Task: estimate the r²SCAN result for a Ga atom (bonded to 5 O; 3.23 Å from the defect) at interstitial H (charge -1; as H on metal; nearest metals Ga at 1.7 Å, Ga at 1.8 Å, Ga at 2.5 Å, In at 2.8 Å and Ga at 3.2 Å) in amorphous InGaZnO4 (cooled at 270 K/ps) (remark: not checked against measurements; a learned potential made the glass; usually not the lowest form at this charge; includes a lasting rearrangement of the glass; without the cell's charged background, about 0.2 eV higher per unit of positive charge; with the core hole its sign may differ).
Answer: initial-state Ga 1s core-level shift (CLS) from the mean Ga binding energy in the defect-free film 0.06 eV and Ga 1s binding energy shift in the initial-state approximation, relative to the same atom without the defect -0.11 eV

Task: estimate the r²SCAN result for a Ga atom (bonded to 5 O; to 4 O without the defect; 3.83 Å from the defect) at an O vacancy holding one H (charge -1; as H on metal; the missing O was bonded to 4 Ga; nearest metals Ga at 1.9 Å, Ga at 2.1 Å, Ga at 2.2 Å, Ga at 2.3 Å and Ga at 3.2 Å) in a-Ga₂O₃ (remark: not checked against measurements; a learned potential made the glass; metals trap two of the electrons, and in HSE06 such forms are almost never as stable as charge +1; without the cell's charged background, about 0.2 eV higher per unit of positive charge; with the core hole its sign may differ).
Answer: initial-state Ga 1s core-level shift (CLS) from the mean Ga binding energy in the defect-free film 0.15 eV and Ga 1s binding energy shift in the initial-state approximation, relative to the same atom without the defect -0.06 eV